{"formula": "hydroxylated (-111) surface of monoclinic HfO2, with 2.3 terminal OH, 2.3 bridging OH and 2.3 H2O per nm²", "case": "etch step *Hf + *OH + HF(g) → *Hf-F + H2O(g) (HF turning OH into H2O), 1.31 nm^2 surface supercell", "xc": "RPBE//r2SCAN+rVV10", "remark": "not checked against measurements", "intrinsic barrier from the adsorbed state [eV]": 0.24, "transition state energy with respect to the separated reactants [eV]": -0.23, "reverse activation energy from the adsorbed products [eV]": 0.66}
{"formula": "bare W(110) slab", "case": "reaction Mo(PhEt)2 → C16H19Mo* + H* (by C-H scission; Mo(PhEt)2 = bis(ethylbenzene)molybdenum), simulation cell cross-section 1.13 nm²", "xc": "rev-vdW-DF2//r2SCAN+rVV10", "remark": "r2SCAN+rVV10 missed its lab check on barriers; a lower, reacted state exists; crowded by its periodic images; the adsorbed molecule has a nearly broken bond", "transition-state energy relative to the adsorbed state [eV]": 0.82}
{"formula": "Cu2O(100) with 5.6 bridging OH per nm² (a model of copper's native oxide)", "case": "reaction OH* + BuPO3H2 → O2P(OH)Bu* + H2O (BuPO3H2 = butylphosphonic acid), 1.43 nm² cell", "xc": "optB88-vdW//r2SCAN+rVV10", "remark": "r2SCAN+rVV10 missed its lab check on barriers", "transition-state energy relative to the adsorbed state [eV]": 0.52, "E_TS relative to the separated reactants [eV]": -1.07}
{"formula": "H-covered Ge(111)", "case": "reaction Si3H8(g) + H* → SiH3* + Si2H6(g) (exchange with a surface group; the two bonds swap partners) at a surface Ge atom, 1.25 nm² cell", "xc": "ωB97M-V//r2SCAN+rVV10 with a CCSD(T) cluster correction", "remark": "not checked against measurements", "forward reaction barrier from the adsorbed state [eV]": 2.41, "E_TS relative to separated reactants [eV]": 2.01, "reverse activation energy from the adsorbed products [eV]": 2.71, "overall energy barrier including desorption (largest rise from any state to a later one) [eV]": 2.41}
{"formula": "amorphous Si3N4, surface groups: 4.3 NH2/nm² + 4.3 NH/nm²", "case": "reaction N-H* + APTES → N-Si(OEt)2(C3H8N)* + EtOH (APTES = (3-aminopropyl)triethoxysilane), simulation cell cross-section 1.16 nm²", "xc": "ωB97M-V//r2SCAN+rVV10", "remark": "r2SCAN+rVV10 missed its lab check on barriers; a higher saddle may lie on the way; crowded by its periodic images; its edge-sharing tetrahedra may be unusually reactive; one patch of a glass that a learned potential made; the slab has a lower form", "transition-state energy relative to the adsorbed state [eV]": 1.57}
{"formula": "bare Pt(111) slab", "case": "reaction RuO4 → RuO3* + O*, simulation cell cross-section 1.07 nm²", "xc": "RPBE//r2SCAN+rVV10", "remark": "r2SCAN+rVV10 missed its lab check on barriers; a structure isn't fully relaxed; its electronic state is in doubt", "transition-state energy relative to the adsorbed state [eV]": 0.89, "E_TS relative to the separated reactants [eV]": 0.40}
{"formula": "α-cristobalite SiO2(101) with 4.9 single silanols per nm²", "case": "reaction O-SiH(NMe2)2* + O3 → O-Si(NMe2)2(OOOH)* (oxidant's insertion; following O-H* + SiH(NMe2)3 → O-SiH(NMe2)2* + HNMe2; the grafted Si is bonded to one O of the surface), 1.63 nm² cell", "xc": "ωB97M-V//r2SCAN+rVV10", "remark": "not checked against measurements; one determinant describes ozone poorly", "forward reaction barrier from the adsorbed state [eV]": 0.41, "E_TS relative to separated reactants [eV]": 0.26, "backward reaction barrier [eV]": 4.31}
{"formula": "ZrF4(100) in the β phase", "case": "ligand transfer F* + Hhfac → hfac* + HF, which hands hfac to a top Zr atom (originally bonded to 6 F), 1.54 nm^2 surface supercell", "xc": "rev-vdW-DF2//r2SCAN+rVV10", "remark": "r2SCAN+rVV10 missed its lab check on barriers", "intrinsic barrier from the adsorbed state [eV]": 0.57, "transition state energy with respect to the separated reactants [eV]": -0.44, "reverse activation energy from the adsorbed products [eV]": 0.31, "overall barrier including desorption (largest rise from any state to a later one) [eV]": 0.66}
{"formula": "H-terminated Si(100)-(2×1), one H per surface dimer atom", "case": "reaction Si-H* + MoOCl4 → Si-Cl* + MoHOCl3, simulation cell cross-section 1.18 nm²", "xc": "rev-vdW-DF2//r2SCAN+rVV10", "remark": "r2SCAN+rVV10 missed its lab check on barriers; an electron probably moves on adsorption", "transition-state energy relative to the adsorbed state [eV]": 0.82}
{"formula": "hydroxylated α-Al2O3(0001) with 15.3 bridging OH/nm²", "case": "reaction O-H* + O-MoCl4* → (O)2MoCl3* + HCl (later ligand exchange; following O-H* + MoCl5 → O-MoCl4* + HCl; the grafted Mo is bonded to one O of the surface), periodic surface cell, 1.37 nm²", "xc": "rev-vdW-DF2//r2SCAN+rVV10", "remark": "r2SCAN+rVV10 missed its lab check on barriers", "E_a [eV]": 0.85}
{"formula": "bare Cu(111) slab", "case": "reaction BuNH2 → C4H10N* + H* (by C-H scission; BuNH2 = butylamine), simulation cell cross-section 0.88 nm²", "xc": "RPBE//r2SCAN+rVV10", "remark": "r2SCAN+rVV10 missed its lab check on barriers", "transition-state energy relative to the adsorbed state [eV]": 1.24, "E_TS relative to the separated reactants [eV]": 1.31}
{"formula": "bare Ru(0001)", "case": "reaction Mo(PhEt)2 → C16H19Mo* + H* (by C-H scission; Mo(PhEt)2 = bis(ethylbenzene)molybdenum), 1.01 nm² cell", "xc": "rev-vdW-DF2//r2SCAN+rVV10", "remark": "r2SCAN+rVV10 missed its lab check on barriers; crowded by its periodic images; the adsorbed molecule has a nearly broken bond", "transition-state energy relative to the adsorbed state [eV]": 0.29}